Q: What does transition-state theory on r2SCAN+rVV10 give for the etch step H2O2(g) → H2O (near the surface, with no covalent bond to it) + O (on the site's own Si and its neighbour Si), with the surface's Si-Si parted (the first reaction of H2O2 near the Si-Si back bond of (*Si)(*SiH)2Si(OH)) on Si(110) surface with each topmost Si atom bonded to one H atom (periodic slab with a lateral area of 1.25 nm²) (remark: this method missed its lab check on barriers; another bond may react more easily)?
A: The log10 of the rate of crossing the barrier in s⁻¹ (from the gas at 1 Torr, per free site, 25 °C) is -3.5, the log10 of the rate of crossing the barrier in s⁻¹ (from the gas at 1 Torr, per free site, 250 °C) is -1.2, the log10 of the rate of crossing the barrier in s⁻¹ (from the gas at 1 Torr, per free site, 600 °C) is 0.2, the log10 of the rate constant of crossing the barrier in s⁻¹ (from the adsorbed state, 25 °C) is 0.9, the log10 of the rate constant of crossing the barrier in s⁻¹ (from the adsorbed state, 250 °C) is 5.7 and the log10 of the rate constant of crossing the barrier in s⁻¹ (from the adsorbed state, 600 °C) is 8.4.

Q: What does transition-state theory on rev-vdW-DF2//r2SCAN+rVV10 give for the etch step (*O)3SiF + HF(g) → (*O)2SiF2 + *OH (HF breaking the Si-O back bond) on amorphous SiO2 with 1.4 free OH per nm² (at the Si that starts bonded to F at 1.58, O at 1.62, O at 1.64 and O at 1.66 Å, whose 1.66 Å bond breaks, 1.45 nm² cell) (remark: r2SCAN+rVV10 missed its lab check on barriers; one patch of a glass that a learned potential made; one site of one small amorphous model; the surface is metastable, as it has a lower form)?
A: The log10 of the rate of crossing the barrier in s⁻¹ (from the gas at 1 Torr, per free site, 25 °C) is -3.5, the log10 of the rate of crossing the barrier in s⁻¹ (from the gas at 1 Torr, per free site, 250 °C) is -1.0, the log10 of the rate of crossing the barrier in s⁻¹ (from the gas at 1 Torr, per free site, 600 °C) is 0.4, the log10 of the rate constant of crossing the barrier in s⁻¹ (from the adsorbed state, 25 °C) is 0.1, the log10 of the rate constant of crossing the barrier in s⁻¹ (from the adsorbed state, 250 °C) is 5.2 and the log10 of the rate constant of crossing the barrier in s⁻¹ (from the adsorbed state, 600 °C) is 7.9.